Computed values

formula; space group; functional; remark; result
SmBiPo; P4/nmm; r2SCAN+rVV10; 4f moments left out; net magnetization 0.00 Bohr magnetons per atom
Li4As2O7; C2; DFT-r2SCAN; -; E_form -1.91 eV atom⁻¹
KFeCl4; P1; r2SCAN+U+rVV10; -; net magnetization 0.00 Bohr magnetons per atom
KBa2CuO3; P4/mmm; DFT-PBE; -; E_form -1.86 eV atom⁻¹